Computed values

PBEsol ΔSCF on r2SCAN+rVV10 geometries predicts that an O atom (in C2H5OSb; bonded to C and Sb) of the adsorbed product of the step O-H* + O-Sb(OEt)2* → (O)2Sb(OEt)* + EtOH (earlier: Sb(OEt)3 binds at O-H and loses OEt as EtOH) on amorphous SiO2 with 4.1 OH groups/nm² (areal coverage of 0.69 per square nanometer) (remark: not checked against measurements; one small patch, and a learned potential made the glass; the surface is metastable, as it has a lower form; the product may have lower forms; less sure, as electrons probably drifted into a level that the hole pulls down) has a core-level O 1s binding-energy shift (relative to O bonded to C and Sb in gaseous Sb(OEt)3) of 0.02 eV.
LAK ΔSCF on r2SCAN geometries predicts that an O atom (of a hydroxyl; neighbours In at 2.25 Å (which has 6 O), In at 2.26 Å (5 O), In at 2.39 Å (6 O); H at 0.988 Å; 0.99 Å from the defect) at interstitial H (charge -1; as a hydroxyl; nearest metals In at 2.6 Å, In at 2.8 Å, In at 2.8 Å, In at 2.8 Å and In at 3.2 Å) in a-In-Zn-O (cation ratio In:Zn = 2:1) (remark: a learned potential made the glass; it may ionize in a larger cell; metals trap two of the electrons, and in HSE06 such forms are almost never as stable as charge +1; includes a lasting rearrangement of the glass; without the cell's charged background, about 0.2 eV higher per unit of positive charge) has an O 1s chemical shift in binding energy, referenced to the average of all O sites in the defect-free film of 1.09 eV.
LAK ΔSCF on r2SCAN geometries gives an O atom (neighbours Ga at 1.83 Å (which has 4 O), Ga at 1.86 Å (4 O), Zn at 1.89 Å (4 O)) in amorphous Ga-Zn oxide (Ga:Zn = 2:1) (defect-free, quenched sample 5) (remark: not checked against measurements; a learned potential made the glass) an O 1s chemical shift in binding energy, referenced to the average of all O sites in the defect-free film of 0.14 eV.
r2SCAN ΔSCF gives an O atom (of a hydroxyl; neighbours Zn at 2.05 Å (which has 4 O), In at 2.14 Å (5 O); H at 0.965 Å; 0.97 Å from the defect) at interstitial H (charge -1; as a hydroxyl; nearest metals Zn at 2.7 Å, In at 2.7 Å, Zn at 2.8 Å, Zn at 3.1 Å and Zn at 3.1 Å) in amorphous In-Zn oxide (In:Zn = 1:2) (remark: a learned potential made the glass; it may ionize in a larger cell; metals trap two of the electrons, and in HSE06 such forms are almost never as stable as charge +1; includes a lasting rearrangement of the glass; without the cell's charged background, about 0.2 eV higher per unit of positive charge) an O 1s chemical shift in binding energy, referenced to the average of all O sites in the defect-free film of 1.52 eV.
r2SCAN ΔSCF on HSE06 geometries gives an O atom (bonded to 2 Ge at 1.77 to 1.83 Å with an angle of 134°; 2.8 Å from the defect's centre; 4.8 Å into the amorphous GeO2 from the interface) at an O vacancy (charge 0; 3.5 Å into the amorphous GeO2 from the interface) in a stack of GeO2 on (001)-oriented Ge (remark: atoms' shifts narrowly missed their lab check; one small model of the interface; without the defect, a final state kept from drawing electrons into an empty level; a final state kept from drawing electrons into an empty level) an O 1s BE shift vs. the same atom without the defect of -0.42 eV.
HSE06 ΔSCF on r2SCAN+rVV10 geometries predicts that an O atom (in C9H21O3Ti; bonded to C and Ti) of the adsorbed product of the step O-H* + Ti(OiPr)4 → O-Ti(OiPr)3* + iPrOH on hydroxylated bixbyite In2O3(111) substrate with 3.4 × 10¹⁴ bridging OH groups/cm² (areal coverage of 0.56 per square nanometer) (remark: not checked against measurements; the product may have lower forms) has an O 1s XPS binding-energy shift w.r.t. O bonded to C and Ti in gas-phase Ti[OCH(CH3)2]4 of -0.25 eV.
HSE06 ΔSCF on r2SCAN geometries predicts that La on Al's site next to Y on Al's site in α-Al2O3 in R-3c (charge 0, atom: O with 2 Al at 1.80 to 1.92 Å, 1 La at 2.15 Å and 1 Y at 2.22 Å, 2.1 Å from the defect) (remark: such values missed their lab check) has a ΔE_B(O 1s) relative to the perfect crystal of -0.91 eV.
LAK ΔSCF on r2SCAN geometries predicts that an O atom (neighbours In at 2.10 Å (which has 5 O), In at 2.12 Å (6 O), In at 2.13 Å (5 O), In at 2.56 Å (6 O); 2.59 Å from the defect) at interstitial H (charge -1; as H on metal; nearest metals Ga at 1.5 Å, In at 2.5 Å, Ga at 2.6 Å, Ga at 3.1 Å and In at 3.4 Å) in amorphous In-Ga oxide (In:Ga = 2:1) (remark: not checked against measurements; a learned potential made the glass; usually not the lowest form at this charge; includes a lasting rearrangement of the glass; without the cell's charged background, about 0.2 eV higher per unit of positive charge) has an O 1s chemical shift in binding energy, referenced to the average of all O sites in the defect-free film of -0.41 eV.
r2SCAN ΔSCF gives an O atom (neighbours Ga at 1.91 Å (which has 4 O), Zn at 2.10 Å (4 O), Zn at 2.17 Å (4 O), In at 2.26 Å (5 O); 2.95 Å from the defect) at interstitial H (charge -1; as H on metal; nearest metals Zn at 1.7 Å, Zn at 1.8 Å, Zn at 1.9 Å, Ga at 3.5 Å and In at 3.5 Å) in amorphous In-Ga-Zn-O (In:Ga:Zn = 2:1:3) (remark: not checked against measurements; a learned potential made the glass; usually not the lowest form at this charge; includes a lasting rearrangement of the glass; without the cell's charged background, about 0.2 eV higher per unit of positive charge) an O 1s chemical shift in binding energy, referenced to the average of all O sites in the defect-free film of 0.42 eV.
HSE06 ΔSCF on r2SCAN geometries gives an O atom (neighbours Zn at 1.93 Å (which has 4 O), Zn at 2.04 Å (5 O), Zn at 2.05 Å (5 O), Zn at 2.14 Å (5 O); 2.7 Å from the defect) at interstitial H (charge -1; as H on metal; nearest metals Zn at 1.6 Å, Zn at 1.8 Å, Zn at 2.7 Å, Zn at 3.0 Å and Ga at 3.1 Å) in amorphous In-Ga-Zn-O (In:Ga:Zn = 1:1:4) (remark: not checked against measurements; a learned potential made the glass; usually not the lowest form at this charge; without the cell's charged background, about 0.2 eV higher per unit of positive charge) an O 1s chemical shift in binding energy, referenced to the average of all O sites in the defect-free film of -1.24 eV.
r2SCAN ΔSCF predicts that an O atom (neighbours Ga at 1.86 Å (which has 5 O), Ga at 1.90 Å (4 O), Zn at 2.03 Å (5 O); 2.73 Å from the defect) at interstitial H (charge -1; as H on metal; nearest metals Ga at 1.6 Å, Ga at 1.8 Å, Ga at 2.8 Å, In at 3.0 Å and Ga at 3.2 Å) in amorphous In-Ga-Zn-O (In:Ga:Zn = 1:2:1) (remark: not checked against measurements; a learned potential made the glass; usually not the lowest form at this charge; without the cell's charged background, about 0.2 eV higher per unit of positive charge) has an O 1s chemical shift in binding energy, referenced to the average of all O sites in the defect-free film of -0.57 eV.
PBEsol ΔSCF on r2SCAN geometries predicts that Ti_{Si}–O_{i} in 4H-SiC in No. 186 (4H polytype, charge -2, on the Si site with 4 C at 1.88 to 1.89 Å, atom: O with 3 Si at 1.77 to 1.80 Å, 1 Ti at 1.90 Å and 3 C at 2.29 to 2.31 Å, part of the defect) (remark: such values missed their lab check) has an O 1s core-level binding energy shift relative to substitutional O on the C site in charge state +2 of -4.34 eV.